formula, space group, case, theory, remark, A_iso(¹⁷⁷Hf) [MHz], dipolar ¹⁷⁷Hf hyperfine coupling constant T (A∥ = a_iso + 2T) [MHz]
polar orthorhombic HfO2, #29, "silicon replacing hafnium paired with yttrium replacing hafnium, charge 0, spin 1/2, about C1 symmetry, nucleus: Hf with 7 O at 2.08 to 2.34 Å, 3.38 Å from the atom with the most spin", DD-PBE0 on HSE06 geometries, "a lower, rearranged state exists; the electron may be partly the host's own; the isotropic part lacks core polarization", -10.9, 0.36